hexagonal Sc2MoB6 (space group P6/mmm); linear response in r2SCAN; electron-phonon coupling λ in r2SCAN: 0.23
Tl2Be3S4 (space group C222); r2SCAN meta-GGA; volume: 19.2 Å³ per atom
tetragonal ScNi2Si3 (space group I4/mmm); r2SCAN, for the best-conducting or the mean polarisation; energy of the lowest plasmon for the best-conducting or the mean polarisation: 18.60 eV
BaPd2P2 (space group I4/mmm); r2SCAN+rVV10; density: 7.31 g/cm³; energy above competing phases: 63 meV/atom; cohesive energy: 4.48 eV/atom; states at Fermi level: 0.38 per eV per atom